With PBEsol ΔSCF on r2SCAN+rVV10 geometries, we obtain for an N atom (in H3N2; bonded to 2 H and N, and to Ti of the surface) of the adsorbed product of the step N2H4 → NHNH2* + H* (N2H4 dissociates at a bond to H) on adsorbate-free Ti (0001) facet (at a coverage of 0.84/nm²) (remark: its lab check passed, but had no case like this; the product may have lower forms) a N 1s binding energy (referenced to the Fermi level, calibrated to one measured line) of 400.50 eV. Calculations on an N atom (bonded to 1 H at 1.03 Å and 3 Si at 1.88 to 1.90 Å; bonded to the added H; 0.8 Å into the 4H-SiC from the interface) at interstitial H (charge +1; at the interface) in a stack of nitrided SiO2 on 4H-SiC(11-20) with HSE06 ΔSCF (remark: atoms' shifts narrowly missed their lab check; one small model of the interface) yield a N 1s XPS peak position in binding energy (4H-SiC VBM at zero, calibrated to one measured peak) of 398.85 eV. With r2SCAN ΔSCF on r2SCAN+rVV10 geometries, we obtain for an N atom (in a molecule with no bond to the surface; bonded to 2 C and Si; accepting an H bond from O; one of 2 alike) of intact adsorbed SiH2(NMe2)2 on α-cristobalite SiO2(101) with 4.9 single silanols per nm² (coverage 0.61 per nm²) (remark: its lab check passed, but had no case like this) a N 1s binding energy (referenced to the vacuum level of the adsorbate-free surface, calibrated to one measured line) of 404.69 eV. With HSE06 ΔSCF, we obtain for an added N atom (bonded to 2 Al at 1.86 to 1.91 Å, 1 Ga at 1.95 Å and 1 Zn at 1.99 Å; 1.3 Å into the amorphous Al2O3 from the interface) at an O vacancy with 2 N in place of 2 O beside it (charge +2; 1.2 Å into the amorphous Al2O3 from the interface) in a stack of a-Al2O3-coated a-InGaZn4O7 (remark: atoms' shifts narrowly missed their lab check; one small model of the interface; includes a wider rearrangement of the stack) a core-level N 1s binding energy (on a scale that puts the mean O 1s line of the amorphous Al2O3 at 531 eV, calibrated to one measured line of each element) of 397.40 eV. With HSE06 ΔSCF on r2SCAN+rVV10 geometries, we obtain for an N atom (bonded to 2 C and Ta) of intact adsorbed Ta(NtBu)(NEt2)3 on clean β-Si3N4(0001) slab (at a coverage of 0.67/nm²) (remark: its lab check passed, but had no case like this; the surface is metastable, as it has a lower form) a N 1s binding energy (referenced to the vacuum level of the adsorbate-free surface, calibrated to one measured line) of 404.23 eV and an EB(N 1s) − EB(substrate N 1s) of 1.57 eV. Calculations on an N atom (bonded to 2 C and Zr, and to Zr of the surface; one of 2 alike) of intact adsorbed Zr(NEtMe)4 on pristine monoclinic ZrO2(-111) (at a coverage of 0.75/nm²) with r2SCAN ΔSCF on r2SCAN+rVV10 geometries (remark: its lab check passed, but had no case like this) yield a N 1s binding energy (referenced to the vacuum level of the adsorbate-free surface, calibrated to one measured line) of 402.50 eV. Calculations on an added N atom (bonded to 1 Ga at 1.78 Å, 2 Al at 1.83 to 1.95 Å and 1 In at 2.34 Å; 0.2 Å into the amorphous Al2O3 from the interface) at an O vacancy with 2 N in place of 2 O beside it (charge 0; 0.6 Å into the amorphous InGaZnO4 from the interface) in a stack of amorphous Al2O3 on amorphous InGaZnO4 with HSE06 ΔSCF (remark: atoms' shifts narrowly missed their lab check; one small model of the interface; includes a wider rearrangement of the stack) yield a core-level N 1s binding energy (on a scale that puts the mean O 1s line of the amorphous Al2O3 at 531 eV, calibrated to one measured line of each element) of 396.58 eV. With PBEsol ΔSCF on r2SCAN+rVV10 geometries, we obtain for an N atom (in C6H18N3Si; bonded to 2 C and Si) of reacted SiH(NMe2)3 (split into C6H18N3Si (on Pd) and H (on Pd)) on adsorbate-free Pd (111) facet (at a coverage of 0.95/nm²) (remark: its lab check passed, but had no case like this; other products may be lower) a N 1s binding energy (referenced to the Fermi level, calibrated to one measured line) of 398.36 eV. With PBEsol ΔSCF on r2SCAN+rVV10 geometries, we obtain for an N atom (bonded to 2 C and Hf, and to Si of the surface; one of 2 alike) of intact adsorbed Hf(NEtMe)4 on adsorbate-free Si(100) with buckled Si-Si dimers in a p(2×2) arrangement (at a coverage of 0.42/nm²) (remark: its lab check passed, but had no case like this) a N 1s binding energy (referenced to the vacuum level of the adsorbate-free surface, calibrated to one measured line) of 404.29 eV. With r2SCAN ΔSCF on r2SCAN+rVV10 geometries, we obtain for an N atom (bonded to C and W) of intact adsorbed W(NtBu)2(NMe2)2 on bare C54-TiSi2(001) (coverage 0.64 per nm²) (remark: its lab check passed, but had no case like this; the thin slab distorts; the surface is metastable, as it has a lower form; partly dissociated, with a bond stretched by over 18%; a bond of the surface opens) a N 1s binding energy (referenced to the Fermi level, calibrated to one measured line) of 396.54 eV. With r2SCAN ΔSCF on r2SCAN+rVV10 geometries, we obtain for an N atom (in C6H18HfN3; bonded to 2 C and Hf; one of 2 alike) of the adsorbed product of the step Hf(NMe2)4 → Hf(NMe2)3* + NMe2* on O(2×1)/W(110) with threefold-hollow adsorption at θ_O = 0.5 (at a coverage of 0.88/nm²) (remark: its lab check passed, but had no case like this; the product may have lower forms; the hole is probably overscreened in this small cell) a N 1s binding energy (referenced to the Fermi level, calibrated to one measured line) of 398.01 eV. Calculations on an N atom (bonded to 2 C and Zr) of intact adsorbed Zr(NEtMe)4 on adsorbate-free Ru (0001) facet (at a coverage of 0.63/nm²) with RPBE ΔSCF on r2SCAN+rVV10 geometries (remark: its lab check passed, but had no case like this; the hole is probably overscreened in this small cell; a charge-transfer final state, so the main line may lie higher) yield a N 1s binding energy (referenced to the Fermi level, calibrated to one measured line) of 397.76 eV. Calculations on an N atom (bonded to 2 C and Si) of intact adsorbed SiMe2(NMe2)2 on bare monoclinic HfO2(001) (coverage 0.95 per nm²) with r2SCAN ΔSCF on r2SCAN+rVV10 geometries (remark: its lab check passed, but had no case like this; the surface is metastable, as it has a lower form; a bond of the surface opens) yield a N 1s binding energy (referenced to the vacuum level of the adsorbate-free surface, calibrated to one measured line) of 404.11 eV. Calculations on an added N atom (bonded to 1 Ti at 1.77 Å and 2 Al at 1.83 to 1.92 Å; 1.9 Å into the amorphous Al2O3 from the electrode's outer plane) at N on O's site (1.9 Å into the amorphous Al2O3 from the electrode's outer plane) in a stack of TiN(001)/a-Al2O3/TiN(001) (+5.2 O/nm²) with r2SCAN ΔSCF (remark: atoms' shifts narrowly missed their lab check; one small model of the interface; the stack has a lower, rebuilt form) yield a N 1s BE (vs. EF, calibrated to one measured line) of 395.21 eV and a N 1s XPS chemical shift from the mean line of the electrode interior in the defect-free stack of -2.08 eV. Calculations on an N atom (bonded to 2 C, and to Al of the surface) of intact adsorbed pyridine on hydroxylated α-Al2O3(1-102) surface with 4.1 terminal and 4.1 bridging OH groups per nm² (at a coverage of 0.82/nm²) with HSE06 ΔSCF on r2SCAN+rVV10 geometries yield a N 1s binding energy (referenced to the vacuum level of the adsorbate-free surface, calibrated to one measured line) of 404.71 eV. Calculations on a surface N atom (bonded to 3 Ga, and to Al of the adsorbate; level with the adsorbate-free surface's top heavy atom) beside reacted AlMe2(OiPr) (split into C4H10AlO (on Ga and N) and CH3 (on Ga)) on bare GaN(10-10) (coverage 1.01 per nm²) with PBEsol ΔSCF on r2SCAN+rVV10 geometries (remark: its lab check passed, but had no case like this; other products may be lower) yield a N 1s binding energy (referenced to the vacuum level of the adsorbate-free surface, calibrated to one measured line) of 401.79 eV and an EB(N 1s) − EB(substrate N 1s) of -0.29 eV. Calculations on an N atom (bonded to H, N and C) of intact adsorbed benzotriazole on adsorbate-free Ge(100) with buckled Ge-Ge dimers in a p(2×2) arrangement (at a coverage of 0.78/nm²) with r2SCAN ΔSCF on r2SCAN+rVV10 geometries (remark: its lab check passed, but had no case like this; less sure, as electrons probably drifted into a level that the hole pulls down) yield a N 1s binding energy (referenced to the vacuum level of the adsorbate-free surface, calibrated to one measured line) of 406.44 eV. Calculations on a surface N atom (bonded to 5 Ti, and to Hf of the adsorbate; 0.2 Å above the adsorbate-free surface's top heavy atom) beside intact adsorbed Hf(NEtMe)4 on bare TiN(100) (coverage 0.56 per nm²) with PBEsol ΔSCF on r2SCAN+rVV10 geometries (remark: its lab check passed, but had no case like this) yield a N 1s binding energy (referenced to the Fermi level, calibrated to one measured line) of 397.48 eV and an EB(N 1s) − EB(substrate N 1s) of 0.05 eV. Calculations on an N atom (in C2H5N; bonded to 2 C, and to Cu of the surface) of the adsorbed product of the step NMe2* → MeN=CH2* + H* (earlier: NMe2 is adsorbed alone) on adsorbate-free Cu (111) facet (at a coverage of 1.14/nm²) with RPBE ΔSCF on r2SCAN+rVV10 geometries (remark: its lab check passed, but had no case like this; the product may have lower forms) yield a N 1s binding energy (referenced to the Fermi level, calibrated to one measured line) of 399.00 eV. Calculations on an N atom (bonded to 5 Ta at 2.02 to 2.32 Å; 2.3 Å from the defect's centre; 1.4 Å into the electrode from the electrode's outer plane) at interstitial O (3.2 Å into the electrode from the electrode's outer plane) in a stack of TaN(001)/a-HfO2/TaN(001) (+4.8 O/nm²) with PBEsol ΔSCF on r2SCAN geometries (remark: atoms' shifts narrowly missed their lab check; one small model of the interface; the stack has a lower, rebuilt form; includes a wider rearrangement of the stack) yield a N 1s BE (vs. EF, calibrated to one measured line) of 397.31 eV, a N 1s XPS chemical shift from the mean line of the electrode interior in the defect-free stack of -0.99 eV, a ΔE_init(N 1s) relative to the mean binding energy inside the electrode of the defect-free cell of -1.06 eV and a N 1s BE shift due to core-hole screening, relative to the mean line inside the electrode with the defect absent of 0.07 eV. With r2SCAN ΔSCF on r2SCAN+rVV10 geometries, we obtain for an N atom (in H3N2; bonded to 2 H and N, and to Ta of the surface) of the adsorbed product of the step N2H4 → NHNH2* + H* (N2H4 dissociates at a bond to H) on bare Ta(110) (coverage 0.81 per nm²) (remark: the product may have lower forms) a N 1s binding energy (referenced to the Fermi level, calibrated to one measured line) of 400.50 eV. Calculations on an N atom (bonded to 2 C and Zr; one of 2 alike) of intact adsorbed Zr(NEtMe)4 on pristine NiSi(010) in the Pnma setting with b as the smallest lattice parameter (at a coverage of 0.44/nm²) with r2SCAN ΔSCF on r2SCAN+rVV10 geometries (remark: its lab check passed, but had no case like this; the thin slab distorts; the surface is metastable, as it has a lower form; partly dissociated, with a bond stretched by over 18%) yield a N 1s binding energy (referenced to the Fermi level, calibrated to one measured line) of 397.95 eV. With r2SCAN ΔSCF on r2SCAN+rVV10 geometries, we obtain for an N atom (bonded to 2 C and Si, and to Ti of the surface) of intact adsorbed trimethyl(pyrrolidino)silane on hydroxylated (001) surface of anatase TiO2 with 4.7 terminal OH groups per nm² (at a coverage of 0.78/nm²) (remark: its lab check passed, but had no case like this; the real surface's full reconstruction is left out; at best metastable, as a reacted form is lower) a N 1s binding energy (referenced to the vacuum level of the adsorbate-free surface, calibrated to one measured line) of 403.88 eV. With PBEsol ΔSCF on r2SCAN+rVV10 geometries, we obtain for an N atom (in C6H16NSi; bonded to 2 C and Si, and to Al of the surface) of reacted SiH3(NiPr2) (split into C6H16NSi (on Al and N) and H (on Al)) on pristine AlN(10-10) (at a coverage of 1.08/nm²) (remark: its lab check passed, but had no case like this; other products may be lower) a N 1s binding energy (referenced to the vacuum level of the adsorbate-free surface, calibrated to one measured line) of 404.71 eV and an EB(N 1s) − EB(substrate N 1s) of 3.36 eV. Calculations on an N atom (bonded to 2 C and Hf, and to In of the surface; one of 2 alike) of intact adsorbed HfCp(NMe2)3 on bixbyite In2O3 exposing an adsorbate-free (111) plane (at a coverage of 0.56/nm²) with r2SCAN ΔSCF on r2SCAN+rVV10 geometries (remark: its lab check passed, but had no case like this; at best metastable, as a reacted form is lower) yield a N 1s binding energy (referenced to the vacuum level of the adsorbate-free surface, calibrated to one measured line) of 403.73 eV. Calculations on an N atom (in C6H16HfN2; bonded to 2 C and Hf) of the adsorbed product of the step O-H* + O-Hf(NEtMe)3* → (O)2Hf(NEtMe)2* + HNEtMe (earlier: Hf(NEtMe)4 binds at O-H and loses NEtMe as HNEtMe) on amorphous InGaZnO4 with 6.9 OH groups/nm² (at a coverage of 0.86/nm²) with HSE06 ΔSCF on r2SCAN+rVV10 geometries (remark: its lab check passed, but had no case like this; one small patch, and a learned potential made the glass; the surface is metastable, as it has a lower form; the product may have lower forms) yield a N 1s binding energy (referenced to the vacuum level of the adsorbate-free surface, calibrated to one measured line) of 402.97 eV. Calculations on an added N atom (bonded to 2 Si at 1.64 to 1.67 Å and 1 Ti at 1.98 Å; 1.9 Å into the amorphous SiO2 from the electrode's outer plane) at N on O's site (1.9 Å into the amorphous SiO2 from the electrode's outer plane) in a stack of amorphous SiO2 between TiN(001) electrodes with 1.7 more O per nm² with LAK ΔSCF on r2SCAN geometries (remark: atoms' shifts narrowly missed their lab check; one small model of the interface) yield a N 1s BE (vs. EF, calibrated to one measured line) of 396.23 eV and a N 1s XPS chemical shift from the mean line of the electrode interior in the defect-free stack of -0.94 eV. Calculations on an N atom (in C4H12NSi; bonded to 2 C and Si) of the adsorbed product of the step Si-H* + SiH2(NEt2)2 → Si-SiH2(NEt2)* + HNEt2 on Si0.5Ge0.5(100)-(2×1), with one H on each dimer atom (coverage 0.82 per nm²) with HSE06 ΔSCF on r2SCAN+rVV10 geometries (remark: its lab check passed, but had no case like this; one random arrangement of the alloy; the product may have lower forms) yield a N 1s binding energy (referenced to the vacuum level of the adsorbate-free surface, calibrated to one measured line) of 402.75 eV. Calculations on an N atom (bonded to 2 C and Sn, and to Mg of the surface; one of 3 alike) of intact adsorbed Sn(NMe2)4 on bare MgO(100) (coverage 0.71 per nm²) with r2SCAN ΔSCF on r2SCAN+rVV10 geometries (remark: its lab check passed, but had no case like this) yield a N 1s binding energy (referenced to the vacuum level of the adsorbate-free surface, calibrated to one measured line) of 402.77 eV. With r2SCAN ΔSCF on r2SCAN+rVV10 geometries, we obtain for an N atom (bonded to 2 C and Zr, and to Ga of the surface; one of 2 alike) of intact adsorbed Zr(NMe2)4 on pristine GaAs(110) (at a coverage of 0.74/nm²) (remark: its lab check passed, but had no case like this) a N 1s binding energy (referenced to the vacuum level of the adsorbate-free surface, calibrated to one measured line) of 403.67 eV. With r2SCAN ΔSCF on r2SCAN+rVV10 geometries, we obtain for an N atom (bonded to C and Mo, and to Mo of the surface; one of 2 alike) of intact adsorbed Mo(NtBu)2(NMe2)2 on adsorbate-free Mo (110) facet (at a coverage of 0.65/nm²) (remark: its lab check passed, but had no case like this; at best metastable, as a reacted form is lower) a N 1s binding energy (referenced to the Fermi level, calibrated to one measured line) of 396.77 eV. With r2SCAN ΔSCF on r2SCAN+rVV10 geometries, we obtain for an N atom (in C6H18N3Ta; bonded to 2 C and Ta; N-C 1.44 Å, N-Ta 2.08 Å; one of 2 alike) of the adsorbed product of the step O-H* + O-Ta(NMe2)4* → (O)2Ta(NMe2)3* + HNMe2 (earlier: Ta(NMe2)5 binds at O-H and loses NMe2 as HNMe2) on hexagonal La2O3(0001) hydroxylated to 10.0 OH groups/nm² (at a coverage of 0.83/nm²) (remark: its lab check passed, but had no case like this; one of several forms of this termination; the surface is metastable, as it has a lower form; the product may have lower forms; a little less sure, as it converged slowly) a N 1s binding energy (referenced to the vacuum level of the adsorbate-free surface, calibrated to one measured line) of 400.75 eV.